{"compound": "Si", "system": "Te(Si)–Oᵢ, charge +1, Cs symmetry, local vibrational mode: the highest of 2, an asymmetric Si-O-Si stretch", "method": "HSE06 at r2SCAN's lattice", "harmonic wavenumber for a supercell of 64 lattice sites with single-k-point sampling [cm-1]": 1141}
{"compound": "(101) surface of α-cristobalite SiO₂ with 4.9 Q³ silanols/nm²", "system": "band of the bend of CH bonded to two C (the 4th highest in wavenumber of 7 such; 2 modes per cell) at the reacting site after the step O-H* + SiPh(OMe)3 → O-SiPh(OMe)2* + MeOH, computational cell 1.6 nm² in area", "method": "rev-vdW-DF2", "remark": "such values missed their lab check in r2SCAN+rVV10; the product may have lower forms", "harmonic vibrational frequency (intensity-weighted average) [cm-1]": 981}